With r2SCAN, we obtain for Al2InNAsP (Pc) (SL with (m, n) = (2, 2)) a mean distance from As to its 4 nearest neighbours of 2.431 Å and a mean distance from P to its 4 nearest neighbours of 2.367 Å.

Calculations on AgIn3SbAsSe2 (Pmm2) (3 + 3 superlattice) with r2SCAN yield a mean distance from As to its 4 nearest neighbours of 2.655 Å.

With HSE06, we obtain for ordered In0.25Al0.5Ga0.25As0.25P0.25Sb0.5 (P1) (SL with (m, n) = (1, 1)) a mean distance from As to its 4 nearest neighbours of 2.515 Å.

Calculations on Mg2SrAsP (Cmme) (SL with (m, n) = (2, 2)) with HSE06 yield a mean distance from As to its 4 nearest neighbours of 2.646 Å.